Crystal & Case & Functional & Remark & Result \\
\hline
amorphous Zr2Al2O7 & reaction Al-O + HCl → Al-Cl + H-O of one molecule with one Al-O bond, at one 1.74 Å bond picked for a low transition state, with the attacked Al bonded to 4 O, and the leaving O to 2 Al and 1 Zr at angles of 115° and 129° to the bond & PBE0-D3(BJ) on r2SCAN+rVV10 geometries & a learned potential made the glass & calculated gap of the cell at Γ (before the molecule comes) 5.81 eV \\
a-SiCN:H with 21 at.% H (modeled as Si$_{46}$N$_{32}$C$_{26}$H$_{28}$) & reaction Si-H + HCl → Si-Cl + H2 of one molecule with one Si-H bond, for a single site chosen for its low-energy transition state, bond length 1.49 Å, the Si under attack bound to 1 H and 3 C and the departing H to 1 Si & PBE0-D3(BJ) on r2SCAN+rVV10 geometries & the glass is a bond-switching model; this glass's gap and easiest reactions may be those of defects & calculated gap of the cell at Γ (before the molecule comes) 4.65 eV; calculated gap of the cell at Γ (with the molecule beside it, before it reacts) 4.64 eV; calculated gap of the cell at Γ (at the transition state) 4.49 eV; calculated gap of the cell at Γ (in the product) 4.63 eV \\
amorphous MgSiO3 & reaction Si-O + H2 → Si-H + H-O of one molecule with one Si-O bond, at one 1.63 Å bond picked as typical, with the attacked Si bonded to 4 O, and the leaving O to 1 Si and 2 Mg at angles of 117° and 125° to the bond & PBE0-D3(BJ) on r2SCAN+rVV10 geometries & a learned potential made the glass; the highest of 3 saddles; a higher saddle may lie on the way & calculated gap of the cell at Γ (at the transition state) 5.40 eV \\
GeS$_{2}$ in non-crystalline form & reaction S-S + HBr → S-Br + H-S of one molecule with one S-S bond, single S–S bond (2.05 Å) chosen for a low TS energy, attacked S with 1 S and 1 Ge neighbours, leaving S with 1 S and 1 Ge neighbours at an angle of 101° to the bond & PBE0-D3(BJ) on r2SCAN+rVV10 geometries & a learned potential made the glass; the highest of 2 saddles & calculated gap of the cell at Γ (at the transition state) 2.79 eV \\